Relaxed structures from a DFT study of acetylacetone (enol) adsorbed on GaN(0001), with three F for every four top Ga atoms

They can include metastable forms and reference structures, such as a clean host or a free molecule. Learned potentials proposed many of the starting structures, and made any amorphous part.

A slab (C5F9Ga48H17N48O2), relaxed in r2SCAN+rVV10 with the first 57 atoms held:
129
Lattice="11.0056 0 0 -5.5028 9.5311 0 0 0 32" pbc="T T F"
H 1.827 0.012 5
H -0.903 1.589 5
H 1.827 3.165 5
H 7.33 3.189 5
H 4.599 4.766 5
H 7.33 6.342 5
H 1.827 6.366 5
H -0.903 7.943 5
H 1.827 9.519 5
N 7.339 0.003 6.02
N 4.586 1.589 5.953
N 10.085 1.589 6.02
N 1.836 3.18 6.02
N 7.339 3.174 6.02
N -0.917 4.766 5.953
N 4.582 4.766 6.02
N -3.667 6.357 6.02
N 1.836 6.351 6.02
N -0.921 7.943 6.02
N 4.586 7.943 5.953
N -3.667 9.528 6.02
Ga 3.708 0.068 6.603
Ga 0.917 1.589 6.64
Ga 6.341 1.589 6.603
Ga 3.708 3.109 6.603
Ga -1.795 3.245 6.603
Ga 0.839 4.766 6.603
Ga 6.42 4.766 6.64
Ga -1.795 6.286 6.603
Ga 3.708 6.422 6.603
Ga 0.917 7.943 6.64
Ga 6.341 7.943 6.603
Ga 3.708 9.463 6.603
N 3.668 0 8.559
N 9.171 0 8.559
N 0.917 1.589 8.559
N 6.42 1.589 8.559
N -1.834 3.177 8.559
N 3.668 3.177 8.559
N 0.917 4.766 8.559
N 6.42 4.766 8.559
N -1.834 6.354 8.559
N 3.668 6.354 8.559
N -4.586 7.943 8.559
N 0.917 7.943 8.559
Ga 1.834 0 9.197
Ga 7.337 0 9.197
Ga -0.917 1.589 9.197
Ga 4.586 1.589 9.197
Ga 1.834 3.177 9.197
Ga 7.337 3.177 9.197
Ga -0.917 4.766 9.197
Ga 4.586 4.766 9.197
Ga -3.668 6.354 9.197
Ga 1.834 6.354 9.197
Ga -0.917 7.943 9.197
Ga 4.586 7.943 9.197
N 1.822 0.013 11.132
N 7.335 0.002 11.144
N 4.578 1.601 11.127
N 1.835 3.18 11.143
N 7.327 3.175 11.148
N -0.926 4.75 11.145
N 4.586 4.765 11.134
N -3.672 6.373 11.143
N 1.843 6.354 11.145
N -0.895 7.914 11.114
N -0.917 1.591 11.152
N 4.599 7.948 11.156
Ga -1.823 9.508 11.688
Ga 9.171 0 11.807
Ga 0.915 1.604 11.804
Ga 6.399 1.581 11.789
Ga 3.664 3.187 11.794
Ga 9.158 3.169 11.814
Ga 0.91 4.764 11.793
Ga 6.419 4.781 11.77
Ga -1.834 6.344 11.788
Ga 3.684 6.357 11.792
Ga 0.927 7.941 11.796
Ga -4.574 7.964 11.826
N -1.788 9.459 13.572
N 6.346 1.57 13.746
N 0.903 4.765 13.727
N 6.426 4.798 13.697
N -1.833 6.335 13.719
N 3.708 6.344 13.737
N 0.938 7.933 13.745
N 3.658 9.526 13.747
N 0.924 1.616 13.757
N 3.675 3.194 13.764
N 9.122 3.155 13.785
N -4.536 8.012 13.816
Ga 1.956 0.093 14.302
Ga 4.474 1.525 14.29
Ga 7.269 3.166 14.321
Ga 4.633 4.757 14.348
Ga 1.844 6.341 14.306
Ga -0.906 7.91 14.333
Ga 7.329 -0.001 14.393
Ga 10.083 1.571 14.403
Ga 1.827 3.197 14.444
Ga -0.928 4.757 14.387
Ga -3.642 6.373 14.389
Ga 4.602 7.963 14.406
F 3.045 1.145 15.648
O 6.28 3.34 15.954
F 7.242 0.259 16.138
F -1.004 4.788 16.145
F 7.193 6.147 16.133
F 2.098 6.348 16.108
F -1.095 8.136 16.067
F -0.819 1.548 16.158
F 1.87 3.538 16.171
F 4.587 7.875 16.168
O 4.163 5.069 16.313
H 3.282 5.637 16.292
C 6.566 3.542 17.19
H 8.649 3.709 17.282
H 8.054 2.055 17.377
C 4.539 4.92 17.597
C 7.858 3.077 17.713
C 5.631 4.209 18.004
H 3.664 6.709 18.284
H 2.633 5.289 18.425
C 3.662 5.644 18.541
H 7.913 3.148 18.796
H 5.84 4.243 19.063
H 3.99 5.505 19.566

A slab (C5F9Ga48H17N48O2), relaxed in r2SCAN+rVV10 with the first 57 atoms held:
129
Lattice="11.0056 0 0 -5.5028 9.5311 0 0 0 32" pbc="T T F"
H 1.827 0.012 5
H -0.903 1.589 5
H 1.827 3.165 5
H 7.33 3.189 5
H 4.599 4.766 5
H 7.33 6.342 5
H 1.827 6.366 5
H -0.903 7.943 5
H 1.827 9.519 5
N 7.339 0.003 6.02
N 4.586 1.589 5.953
N 10.085 1.589 6.02
N 1.836 3.18 6.02
N 7.339 3.174 6.02
N -0.917 4.766 5.953
N 4.582 4.766 6.02
N -3.667 6.357 6.02
N 1.836 6.351 6.02
N -0.921 7.943 6.02
N 4.586 7.943 5.953
N -3.667 9.528 6.02
Ga 3.708 0.068 6.603
Ga 0.917 1.589 6.64
Ga 6.341 1.589 6.603
Ga 3.708 3.109 6.603
Ga -1.795 3.245 6.603
Ga 0.839 4.766 6.603
Ga 6.42 4.766 6.64
Ga -1.795 6.286 6.603
Ga 3.708 6.422 6.603
Ga 0.917 7.943 6.64
Ga 6.341 7.943 6.603
Ga 3.708 9.463 6.603
N 3.668 0 8.559
N 9.171 0 8.559
N 0.917 1.589 8.559
N 6.42 1.589 8.559
N -1.834 3.177 8.559
N 3.668 3.177 8.559
N 0.917 4.766 8.559
N 6.42 4.766 8.559
N -1.834 6.354 8.559
N 3.668 6.354 8.559
N -4.586 7.943 8.559
N 0.917 7.943 8.559
Ga 1.834 0 9.197
Ga 7.337 0 9.197
Ga -0.917 1.589 9.197
Ga 4.586 1.589 9.197
Ga 1.834 3.177 9.197
Ga 7.337 3.177 9.197
Ga -0.917 4.766 9.197
Ga 4.586 4.766 9.197
Ga -3.668 6.354 9.197
Ga 1.834 6.354 9.197
Ga -0.917 7.943 9.197
Ga 4.586 7.943 9.197
N 1.83 0.009 11.132
N 4.587 1.595 11.134
N 10.094 1.577 11.136
N 1.823 3.179 11.133
N 7.327 3.177 11.15
N -0.924 4.762 11.131
N 4.589 4.766 11.14
N -3.672 6.372 11.146
N 1.846 6.354 11.147
N -0.897 7.912 11.118
N 7.328 0.018 11.154
N 4.59 7.942 11.161
Ga -1.818 9.506 11.7
Ga 0.916 1.596 11.798
Ga 6.401 1.599 11.824
Ga 3.654 3.182 11.775
Ga 9.175 3.167 11.762
Ga 0.906 4.766 11.786
Ga 6.423 4.782 11.791
Ga -1.837 6.343 11.793
Ga 3.681 6.349 11.811
Ga 0.929 7.946 11.79
Ga -4.58 7.963 11.82
Ga 3.663 9.53 11.809
N -1.779 9.452 13.594
N 9.152 0.001 13.75
N 3.632 3.177 13.708
N 9.166 3.15 13.689
N 0.879 4.768 13.724
N 6.43 4.801 13.721
N -1.835 6.327 13.742
N 0.943 7.946 13.724
N 0.922 1.596 13.75
N 6.348 1.618 13.838
N 3.694 6.335 13.78
N -4.552 8.012 13.795
Ga 1.949 0.076 14.298
Ga 4.444 1.551 14.307
Ga 7.326 3.211 14.335
Ga -0.961 4.728 14.334
Ga 1.845 6.348 14.311
Ga -0.889 7.909 14.339
Ga 7.325 0 14.411
Ga 10.084 1.573 14.375
Ga 1.819 3.189 14.417
Ga 4.602 4.729 14.372
Ga -3.666 6.383 14.41
Ga 4.596 7.962 14.417
F 3.032 1.138 15.657
O 8.037 3.813 15.977
F -0.908 1.769 16.129
F 1.723 3.511 16.147
F 4.855 4.227 16.061
F 1.567 6.313 16.108
F -0.954 8.041 16.099
F 7.228 0.142 16.167
F -3.622 6.517 16.164
F 4.551 7.945 16.168
O -0.547 5.103 16.301
H 0.381 5.575 16.283
C 7.997 3.679 17.241
H 7.082 1.805 17.457
H 5.985 3.187 17.563
C -0.955 5.039 17.587
C 6.972 2.819 17.859
C -2.059 4.37 18.021
H 0.008 6.803 18.211
H 0.965 5.342 18.426
C -0.045 5.752 18.511
H 7.057 2.794 18.942
H -2.201 4.353 19.091
H -0.393 5.676 19.536

A slab (C5F9Ga48H17N48O2), relaxed in r2SCAN+rVV10 with the first 57 atoms held:
129
Lattice="11.0056 0 0 -5.5028 9.5311 0 0 0 32" pbc="T T F"
H 1.827 0.012 5
H -0.903 1.589 5
H 1.827 3.165 5
H 7.33 3.189 5
H 4.599 4.766 5
H 7.33 6.342 5
H 1.827 6.366 5
H -0.903 7.943 5
H 1.827 9.519 5
N 7.339 0.003 6.02
N 4.586 1.589 5.953
N 10.085 1.589 6.02
N 1.836 3.18 6.02
N 7.339 3.174 6.02
N -0.917 4.766 5.953
N 4.582 4.766 6.02
N -3.667 6.357 6.02
N 1.836 6.351 6.02
N -0.921 7.943 6.02
N 4.586 7.943 5.953
N -3.667 9.528 6.02
Ga 3.708 0.068 6.603
Ga 0.917 1.589 6.64
Ga 6.341 1.589 6.603
Ga 3.708 3.109 6.603
Ga -1.795 3.245 6.603
Ga 0.839 4.766 6.603
Ga 6.42 4.766 6.64
Ga -1.795 6.286 6.603
Ga 3.708 6.422 6.603
Ga 0.917 7.943 6.64
Ga 6.341 7.943 6.603
Ga 3.708 9.463 6.603
N 3.668 0 8.559
N 9.171 0 8.559
N 0.917 1.589 8.559
N 6.42 1.589 8.559
N -1.834 3.177 8.559
N 3.668 3.177 8.559
N 0.917 4.766 8.559
N 6.42 4.766 8.559
N -1.834 6.354 8.559
N 3.668 6.354 8.559
N -4.586 7.943 8.559
N 0.917 7.943 8.559
Ga 1.834 0 9.197
Ga 7.337 0 9.197
Ga -0.917 1.589 9.197
Ga 4.586 1.589 9.197
Ga 1.834 3.177 9.197
Ga 7.337 3.177 9.197
Ga -0.917 4.766 9.197
Ga 4.586 4.766 9.197
Ga -3.668 6.354 9.197
Ga 1.834 6.354 9.197
Ga -0.917 7.943 9.197
Ga 4.586 7.943 9.197
N 4.599 1.561 11.111
N 1.824 3.179 11.13
N 7.334 3.191 11.149
N -0.921 4.767 11.147
N 4.592 4.776 11.127
N 1.831 6.353 11.133
N -0.92 7.932 11.132
N 4.582 7.95 11.145
N 1.843 9.528 11.139
N 1.827 0.012 11.151
N -0.906 1.594 11.164
N 7.329 6.345 11.155
Ga 3.683 3.157 11.688
Ga 9.175 0.006 11.81
Ga 0.928 1.605 11.827
Ga 6.425 1.59 11.777
Ga -1.837 3.183 11.814
Ga 0.912 4.772 11.79
Ga 6.405 4.764 11.829
Ga -1.839 6.351 11.804
Ga 3.662 6.361 11.781
Ga 0.914 7.939 11.775
Ga 6.415 7.943 11.792
Ga -1.831 9.52 11.775
N 3.719 3.108 13.573
N 6.427 1.586 13.707
N 0.921 4.769 13.738
N 3.657 6.359 13.723
N 0.918 7.936 13.704
N -4.592 7.957 13.729
N -1.824 9.502 13.714
N 9.176 0.015 13.776
N 0.969 1.644 13.824
N 9.161 3.19 13.758
N 6.354 4.762 13.814
N -1.841 6.362 13.757
Ga 1.844 0.002 14.339
Ga 7.33 0.006 14.32
Ga 4.603 1.562 14.325
Ga 1.961 3.263 14.301
Ga 4.464 4.718 14.29
Ga -0.889 7.939 14.333
Ga -0.907 1.622 14.417
Ga 7.324 3.169 14.406
Ga -0.919 4.768 14.398
Ga 1.838 6.349 14.404
Ga 7.314 6.361 14.397
Ga 4.59 7.937 14.378
F 3.023 4.342 15.638
F 4.245 1.729 16.049
O 1.095 9.443 16.041
F 1.631 6.663 16.127
F 4.531 7.815 16.137
F -3.485 9.279 16.136
F -0.813 1.57 16.173
F 7.27 2.992 16.157
F -0.828 4.892 16.154
F -3.666 6.365 16.157
O -1.303 8.232 16.274
H -2.284 8.585 16.318
C 1.32 9.146 17.254
C -0.853 7.963 17.541
H 3.393 8.975 17.46
H 8.29 1.081 17.612
C 8.08 0.044 17.886
H -1.897 6.192 17.907
C 0.349 8.407 17.985
H -2.805 7.629 18.303
C -1.806 7.189 18.354
H 0.603 8.15 19.003
H 2.563 9.444 18.965
H -1.475 7.116 19.386

A slab (C5F9Ga48H17N48O2), relaxed in r2SCAN+rVV10 with the first 57 atoms held:
129
Lattice="11.0056 0 0 -5.5028 9.5311 0 0 0 32" pbc="T T F"
H 1.827 0.012 5
H -0.903 1.589 5
H 1.827 3.165 5
H 7.33 3.189 5
H 4.599 4.766 5
H 7.33 6.342 5
H 1.827 6.366 5
H -0.903 7.943 5
H 1.827 9.519 5
N 7.339 0.003 6.02
N 4.586 1.589 5.953
N 10.085 1.589 6.02
N 1.836 3.18 6.02
N 7.339 3.174 6.02
N -0.917 4.766 5.953
N 4.582 4.766 6.02
N -3.667 6.357 6.02
N 1.836 6.351 6.02
N -0.921 7.943 6.02
N 4.586 7.943 5.953
N -3.667 9.528 6.02
Ga 3.708 0.068 6.603
Ga 0.917 1.589 6.64
Ga 6.341 1.589 6.603
Ga 3.708 3.109 6.603
Ga -1.795 3.245 6.603
Ga 0.839 4.766 6.603
Ga 6.42 4.766 6.64
Ga -1.795 6.286 6.603
Ga 3.708 6.422 6.603
Ga 0.917 7.943 6.64
Ga 6.341 7.943 6.603
Ga 3.708 9.463 6.603
N 3.668 0 8.559
N 9.171 0 8.559
N 0.917 1.589 8.559
N 6.42 1.589 8.559
N -1.834 3.177 8.559
N 3.668 3.177 8.559
N 0.917 4.766 8.559
N 6.42 4.766 8.559
N -1.834 6.354 8.559
N 3.668 6.354 8.559
N -4.586 7.943 8.559
N 0.917 7.943 8.559
Ga 1.834 0 9.197
Ga 7.337 0 9.197
Ga -0.917 1.589 9.197
Ga 4.586 1.589 9.197
Ga 1.834 3.177 9.197
Ga 7.337 3.177 9.197
Ga -0.917 4.766 9.197
Ga 4.586 4.766 9.197
Ga -3.668 6.354 9.197
Ga 1.834 6.354 9.197
Ga -0.917 7.943 9.197
Ga 4.586 7.943 9.197
N 1.834 0.002 11.146
N 7.33 0.009 11.149
N 4.594 1.595 11.144
N 10.087 1.58 11.136
N 1.83 3.182 11.134
N 7.331 3.178 11.131
N -0.918 4.76 11.139
N 4.591 4.766 11.143
N 7.336 6.346 11.137
N 1.835 6.36 11.146
N -0.903 7.939 11.133
N 4.579 7.938 11.143
Ga 0.909 1.606 11.766
Ga 6.426 1.606 11.826
Ga 3.663 3.18 11.79
Ga 9.157 3.168 11.775
Ga 0.917 4.772 11.794
Ga 6.425 4.753 11.805
Ga 3.667 6.349 11.81
Ga -1.829 6.355 11.772
Ga 0.925 7.949 11.815
Ga 6.409 7.927 11.758
Ga -1.809 9.529 11.752
Ga 3.66 9.524 11.799
N 0.92 1.589 13.728
N 3.646 3.183 13.718
N 9.16 3.151 13.703
N 0.901 4.766 13.738
N 6.438 4.764 13.743
N -1.828 6.355 13.709
N -4.58 7.937 13.727
N -1.818 9.522 13.705
N 3.662 9.517 13.736
N 6.42 1.636 13.782
N 3.672 6.349 13.757
N 0.919 7.958 13.755
Ga 1.851 0 14.096
Ga 10.083 1.566 14.343
Ga -0.941 4.75 14.262
Ga -3.655 6.352 14.325
Ga 7.33 0.016 14.399
Ga 4.571 1.609 14.36
Ga 1.835 3.193 14.407
Ga 4.585 4.756 14.363
Ga 1.828 6.358 14.404
Ga -0.905 7.935 14.396
Ga 4.572 7.94 14.404
Ga 7.357 3.21 14.495
F 4.309 1.441 16.099
F -0.885 1.65 16.118
F 4.793 4.49 16.099
F -3.546 6.331 16.131
F -1.105 7.894 16.135
F 4.83 7.987 16.138
F 7.357 0.209 16.158
F 1.685 3.111 16.152
O -1.121 4.539 16.153
F 1.792 6.318 16.153
C 7.845 3.207 16.523
H 7.972 2.121 16.636
C -1.803 3.8 16.879
H 7.082 5.479 17.239
H 5.302 2.223 17.465
C 6.848 3.597 17.53
O 6.713 4.807 17.908
C 6.024 2.602 18.208
C -1.269 3.543 18.24
H -0.183 3.476 18.175
H 6.611 1.73 18.498
H 9.31 2.648 18.684
H -1.515 4.411 18.863
H 5.477 3.045 19.035

A slab (F9Ga48H9N48), relaxed in r2SCAN+rVV10 with the first 57 atoms held:
114
Lattice="11.0056 0 0 -5.5028 9.5311 0 0 0 28" pbc="T T F"
H 1.827 0.012 5
H -0.903 1.589 5
H 1.827 3.165 5
H 7.33 3.189 5
H 4.599 4.766 5
H 7.33 6.342 5
H 1.827 6.366 5
H -0.903 7.943 5
H 1.827 9.519 5
N 7.339 0.003 6.02
N 4.586 1.589 5.953
N 10.085 1.589 6.02
N 1.836 3.18 6.02
N 7.339 3.174 6.02
N -0.917 4.766 5.953
N 4.582 4.766 6.02
N -3.667 6.357 6.02
N 1.836 6.351 6.02
N -0.921 7.943 6.02
N 4.586 7.943 5.953
N -3.667 9.528 6.02
Ga 3.708 0.068 6.603
Ga 0.917 1.589 6.64
Ga 6.341 1.589 6.603
Ga 3.708 3.109 6.603
Ga -1.795 3.245 6.603
Ga 0.839 4.766 6.603
Ga 6.42 4.766 6.64
Ga -1.795 6.286 6.603
Ga 3.708 6.422 6.603
Ga 0.917 7.943 6.64
Ga 6.341 7.943 6.603
Ga 3.708 9.463 6.603
N 3.668 0 8.559
N 9.171 0 8.559
N 0.917 1.589 8.559
N 6.42 1.589 8.559
N -1.834 3.177 8.559
N 3.668 3.177 8.559
N 0.917 4.766 8.559
N 6.42 4.766 8.559
N -1.834 6.354 8.559
N 3.668 6.354 8.559
N -4.586 7.943 8.559
N 0.917 7.943 8.559
Ga 1.834 0 9.197
Ga 7.337 0 9.197
Ga -0.917 1.589 9.197
Ga 4.586 1.589 9.197
Ga 1.834 3.177 9.197
Ga 7.337 3.177 9.197
Ga -0.917 4.766 9.197
Ga 4.586 4.766 9.197
Ga -3.668 6.354 9.197
Ga 1.834 6.354 9.197
Ga -0.917 7.943 9.197
Ga 4.586 7.943 9.197
N 1.831 0.026 11.12
N 4.621 1.573 11.122
N 1.844 3.162 11.14
N 4.61 4.776 11.12
N 1.824 6.33 11.109
N 7.319 6.355 11.14
N -0.932 7.922 11.109
N 4.555 7.966 11.122
N -0.914 1.595 11.194
N 7.341 3.183 11.194
N -0.914 4.772 11.175
N 1.833 9.529 11.155
Ga 3.705 3.169 11.717
Ga 3.655 6.357 11.729
Ga 0.901 7.915 11.736
Ga 6.395 7.97 11.717
Ga -1.825 9.521 11.729
Ga 0.931 1.593 11.844
Ga 0.94 4.747 11.806
Ga 6.417 4.78 11.844
Ga -1.861 6.365 11.807
Ga 9.156 0.003 11.85
Ga 6.43 1.576 11.851
Ga -1.824 3.194 11.859
N 3.802 3.159 13.61
N 3.627 6.356 13.631
N 0.855 7.836 13.619
N 6.336 8.05 13.61
N -1.814 9.497 13.631
N 0.978 1.598 13.838
N 0.992 4.701 13.77
N 6.396 4.824 13.838
N -1.929 6.388 13.771
N 6.437 1.548 13.852
N -1.801 3.237 13.86
N 3.624 9.527 13.852
Ga 4.546 1.52 14.337
Ga 4.507 4.811 14.313
Ga -0.848 4.886 14.347
Ga 4.544 7.875 14.337
Ga -3.592 9.486 14.312
Ga -0.896 1.596 14.438
Ga 2.051 3.157 14.383
Ga 7.331 3.2 14.438
Ga 1.839 6.361 14.393
Ga 7.21 6.534 14.384
Ga -0.915 7.951 14.392
Ga 1.728 9.347 14.425
F 3.047 4.597 15.644
F -3.05 8.114 15.644
F 3.14 1.727 15.667
F -0.19 6.023 15.734
F 5.427 6.76 15.666
F 2.458 7.752 15.663
F -0.024 9.18 15.664
F -0.753 1.507 16.197
F 7.18 3.281 16.196
